Pd2GeSi (space group Pmn21) by vdW-DF-cx => computed band gap 0.00 eV